r²SCAN+rVV10 gives Ba4PoS3 in No. 12 a density ρ of 4.98 g/cm3, a ΔE vs. competing phases of 47 meV per atom and a cohesion energy of 4.82 eV atom⁻¹.
DD-RSH-CAM with spin-orbit coupling predicts that KTh2O2Te2Cl in No. 129 has a theoretical energy by which the lowest direct gap exceeds the band gap with the DD-RSH-CAM functional of 0.00 eV.